DFT results

crystal, system, theory, remark, intensity-weighted average harmonic wavenumber [cm⁻¹], anharmonic frequency (Morse estimate) [cm⁻¹], vibrational wavenumber in the harmonic approximation with hydrogen exchanged for deuterium [cm⁻¹]
hydroxylated (101) face of α-cristobalite SiO2 with 4.9 OH nm⁻² present as single silanols, "band of the symmetric C-H stretch of CH2 bonded to C and Ru (2 modes per cell) at the reacting site after the step O-H* + Ru(EtCp)(dmpd) → O-Ru(dmpd)* + EtCpH (dmpd = 2,4-dimethylpentadienyl), 1.6 nm² surface cell", r2SCAN+rVV10, such values missed their lab check in r2SCAN+rVV10; the product may have lower forms, 3069, 2938, 2232